Calculated properties

HSE06 hybrid DFT gives Cl on C's site next to interstitial H in 4H-SiC (P63mc) (4H polytype, charge +1, spin 1/2, on the quasi-cubic site of C, about C1 symmetry, nucleus: Cl with 4 Si at 2.21 to 2.51 Å, part of the defect, 2.51 Å from the atom with the most spin) (remark: the sign means little, as η is near 1) a CQ(³⁵Cl) of 15.9 MHz and an asymmetry parameter η of 0.95.
r2SCAN on HSE06 geometries predicts that Cl(C) in diamond (carbon) (charge 0, spin 3/2, about C2v symmetry, nucleus: Cl with 4 C at 1.72 to 2.05 Å, part of the defect, 2.05 Å from the atom with the most spin) (remark: the ground state is unsure) has a CQ(³⁵Cl) of -55.3 MHz and a Voronoi atomic spin population ρ of 0.555 electrons.
PBEsol on HSE06 geometries predicts that Cl on O's site next to interstitial H in α-Al2O3 (R-3c) (charge +1, spin 1/2, about C1 symmetry, nucleus: Cl with 4 Al at 2.14 to 2.26 Å, part of the defect, 3.64 Å from the atom with the most spin) (remark: this charge is never the stable one) has a CQ(³⁵Cl) of 13.4 MHz and a Voronoi atomic spin population ρ of 0.000 electrons.